Simulation summary

With PBEsol on HSE06 geometries, we obtain for the tantalum–lanthanum complex (Ta_Hf–La_Hf) in baddeleyite-type hafnia (charge +1, spin 1/2, about C1 symmetry, nucleus: Ta with 7 O at 1.89 to 2.23 Å, part of the defect, 3.91 Å from the atom with the most spin) an atomic spin population (Voronoi partitioning) of 0.000 electrons.